Calculated properties

HSE06 run on monoclinic hafnium dioxide, C-H pair (C_O–H_i), O site type: 4 × Hf at mean 2.20 Å, spin polarization 1 μB at q = -2 and 0 μB at q = -3 (remark: one charge is never the lowest (negative U); the pair isn't bound at some charges; the host also self-traps holes; such barriers missed their lab check, and real ones can be far lower) finished: Marcus hole-capture barrier, q = -3 = 1.24 eV
r²SCAN run on diamond cubic Si in Fd-3m, Rh on Si's site, net spin 0 μB at charge +1 and 1 μB at charge 0 (remark: other motions may carry the capture; the carrier changes its orbital on the way; such barriers missed their lab check, and real ones can be far lower) finished: Marcus barrier for electron capture in charge state +1 = 0.13 eV